Calculated properties

With rev-vdW-DF2, we obtain for the reaction Ir(MeCp)(chd)* → Ir(MeCp)* + chd* on Ir(111) precovered with 5.6 NH per nm² (1.61 nm² cell, chd: 1,3-cyclohexadiene) (remark: this method missed its lab check on clean surfaces' barriers; the layer has a lower arrangement that the search missed; the search may have missed a lower arrangement of the layer; a lower path, on which other bonds change too, may exist; DFT didn't follow the whole path) an E_a from the adsorbed reactant of 1.91 eV and an E_TS − E(gas-phase reactant) of 0.93 eV.